{"compound": "(0001) face of low quartz (α-SiO2), terminated by geminal silanols at 9.7 per nm²", "system": "C atom (in C12H33N4Zr; bonded to 2 H, N and C; C-N 1.45 Å, C-C 1.53 Å; one of 3 alike) of reacted Zr(NEtMe)4 (turned into C12H33N4Zr (with H from the slab, on O)), θ = 0.70 nm⁻²", "method": "HSE06 ΔSCF on r²SCAN+rVV10 geometries", "remark": "not checked against measurements; other products may be lower", "core-level C 1s binding-energy shift (relative to C bonded to 2 H, N and C in gaseous Zr(NEtMe)4) [eV]": -0.11}
{"compound": "(2×2)-O_hcp/Ru(0001) at θ_O = 0.25", "system": "C atom (bonded to N and 2 C; 2.1 Å above the adsorbate-free surface's top heavy atom) of intact adsorbed benzotriazole, θ = 0.99 nm⁻²", "method": "RPBE ΔSCF on r²SCAN+rVV10 geometries", "remark": "not checked against measurements", "core-level C 1s binding-energy shift (relative to C bonded to N and 2 C in gaseous benzotriazole, 1.38, 1.40 and 1.41 Å from its heavy neighbours, after adding the adsorbate-free surface's work function) [eV]": -0.71}
{"compound": "bare Si(100) p(2×2) surface with tilted dimers", "system": "C atom (in CH3; bonded to 3 H, and to Si of the surface) of reacted AlMe2(OiPr) (split into C4H10AlO (on Si) and CH3 (on Si)), θ = 0.85 nm⁻²", "method": "PBEsol ΔSCF on r²SCAN+rVV10 geometries", "remark": "not checked against measurements; other products may be lower", "C 1s binding energy shift relative to C bonded to 3 H and Al in gas-phase AlMe2(OiPr) [eV]": -0.70}
{"compound": "hydroxylated α-Al2O3(0001) (15.3 bridging OH/nm²)", "system": "C atom (bonded to 3 H and Al; one of 2 alike) of intact adsorbed AlMe2Cl, θ = 0.73 nm⁻²", "method": "HSE06 ΔSCF on r²SCAN+rVV10 geometries", "remark": "not checked against measurements", "ΔBE(C 1s) vs. C bonded to 3 H and Al in AlMe2Cl(g) [eV]": -2.56}
{"compound": "hydroxylated monoclinic HfO2(-111) surface (2.3 terminal OH/nm², 2.3 bridging OH/nm²)", "system": "C atom (bonded to 3 C and Ru; one of 2 alike) of intact adsorbed tricarbonyl(2,3-dimethylbutadiene)ruthenium, θ = 0.76 nm⁻²", "method": "HSE06 ΔSCF on r²SCAN+rVV10 geometries", "remark": "not checked against measurements", "core-level C 1s binding-energy shift (relative to C bonded to 3 C and Ru in gaseous Ru(dmbd)(CO)3) [eV]": -0.13}
{"compound": "bare Mo(110) slab", "system": "C atom (in C8H24N4Ta; bonded to 3 H and N; one of 8 alike) of reacted Ta(NMe2)5 (split into C8H24N4Ta (on Mo) and C2H6N (on Mo)), θ = 0.89 nm⁻²", "method": "RPBE ΔSCF on r²SCAN+rVV10 geometries", "remark": "not checked against measurements; other products may be lower; the hole is probably overscreened in this small cell; a charge-transfer final state, so the main line may lie higher", "C 1s CLS vs. C bonded to 3 H and N in gaseous pentakis(dimethylamido)tantalum(V), aligned to the vacuum level by adding the adsorbate-free slab's work function [eV]": -0.34}